r2SCAN gives CuRh5S8 (F-43m, no. 216) a states at the Fermi level of 0.44 per eV per atom.
r2SCAN gives Pd14AgSn (P4/mmm, no. 123) a states at the Fermi level of 1.24 per eV per atom.
r2SCAN gives Fe5SiB2 (I4/mcm, no. 140) a states at the Fermi level of 0.52 per eV per atom.
r2SCAN predicts that MgNi4Sn (F-43m) has a states at the Fermi level of 1.00 per eV per atom.
r2SCAN predicts that ordered Zr0.75Ti0.25Zn2 (R3m, no. 160) has a states at the Fermi level of 0.43 per eV per atom.
r2SCAN gives Sc6InS3 (P2_1/m, no. 11) a states at the Fermi level of 0.57 per eV per atom.
r2SCAN gives Ag4SnF10 (I4/m, no. 87) a states at the Fermi level of 0.39 per eV per atom.
r2SCAN predicts that Y5Mg24 (I-43m) has a states at the Fermi level of 0.62 per eV per atom.
r2SCAN gives TiMn3P2 (C2/m, no. 12) a states at the Fermi level of 0.44 per eV per atom.
r2SCAN predicts that Rh2PdSn2 (P4/mbm) has a states at the Fermi level of 0.38 per eV per atom.
r²SCAN+rVV10 gives LaMgInBi3 (P21/m) a states at the Fermi level of 0.26 per eV per atom.
r2SCAN predicts that La2ScPt2 (P4/mbm, no. 127) has a states at the Fermi level of 1.08 per eV per atom.
r2SCAN predicts that NiPd5Zn6 (Cmmm) has a states at the Fermi level of 0.22 per eV per atom.
r2SCAN gives PdCu3Zn4 (I4/mmm, no. 139) a states at the Fermi level of 0.24 per eV per atom.
r2SCAN gives Pt6CuIn (P4/mmm, no. 123) a states at the Fermi level of 0.98 per eV per atom.
r2SCAN predicts that Ga5Al6 (C2/m, no. 12) has a states at the Fermi level of 0.37 per eV per atom.
r2SCAN predicts that Ta3WMo4 (P4/mmm, no. 123) has a states at the Fermi level of 0.50 per eV per atom.
r2SCAN predicts that CeCo9Si4 (I4/mcm, no. 140) has a states at the Fermi level of 0.42 per eV per atom.
r2SCAN predicts that BaMg4AgZn2 (R-3m, no. 166) has a states at the Fermi level of 0.43 per eV per atom.
r2SCAN predicts that Sr2Ni3CuSn4 (P-4m2, no. 115) has a states at the Fermi level of 0.49 per eV per atom.
r2SCAN gives NdMgCu4 (F-43m, no. 216) a states at the Fermi level of 0.44 per eV per atom.
r2SCAN predicts that V2CoPt8 (C2/m) has a states at the Fermi level of 0.78 per eV per atom.
r2SCAN predicts that ErFe4Ge2 (Pnnm, no. 58) has a states at the Fermi level of 0.45 per eV per atom.
r²SCAN+rVV10 predicts that SnAs (I4mm, no. 107) has a states at the Fermi level of 0.25 per eV per atom.